DFT results

## TiAl₅ [C2/m]
DFT-PBEsol results
volume per atom: 16 Å3/atom

## LaRhSn [P6̄2m], (101̄0) facet, film 6.4 angstroms in thickness
DFT-PBEsol results
WF: 2.6 eV

## SrCuAs [P-6m2], (11-20) surface, 10.4 Å film
DFT-PBEsol results
electron affinity χ: 2.8 eV

## BaAuSn, (100)-oriented film, ca. 10 Å thick, in the ordered crystal's own setting, outermost Sn sites occupied by Sb
DFT-PBEsol results
WF: 3.2 eV

## MgYAu2Zn2 [P-3m1], (11-20) surface, 8.9 Å film
hybrid DFT (HSE06) results
computed band gap E_g: 0.0 eV

## La4SnSbSe2 [P2/m]
hybrid DFT (HSE06) results
remark: doubtful
density of states within about 0.4 eV of the Fermi energy: 0.257 states/eV per atom

## In₂O₃ [P6₃/mmc]
hybrid DFT (HSE06) results
unit-cell parameter a: 3.506 Å
c-axis length: 12.54 Å
volumetric mass density: 6.907 g/cm³
mean distance to the closest neighbouring atom: 2.123 Å
average distance from In to its 5 nearest neighbors: 2.163 Å
experiment: In2O3 (cubic, Ia-3): density = 7.18 g/cm³ (298 K)

## FeCoTe4 [P2/m], sheet, 1 layer
hybrid DFT (HSE06) results
density of states within about 0.2 eV of the Fermi energy: 0.213 states/eV per atom
maximum local spin moment: 2.746 μ_B

## Pt₂Au₃Ag₂ [C2/m], (100) facet, film 9.5 angstroms in thickness
optB88-vdW results
WF: 5.6 eV

## CuZnBi [F-43m], (110) surface, 10.9 Å film
hybrid DFT (HSE06) results
remark: doubtful: it includes the strain energy of another functional's geometry
E_surf: 0.5 J m⁻²

## WNi₂ [Immm], (110) facet, film 6.4 angstroms in thickness
hybrid DFT (HSE06) results
remark: doubtful: it includes the strain energy of another functional's geometry
E_surf: 2.7 J m⁻²

## Hf₃Pd₂In₃ [P6̄2m], (101̄0) facet, film 6.4 angstroms in thickness
DFT-PBEsol results
E_surf: 1.9 J m⁻²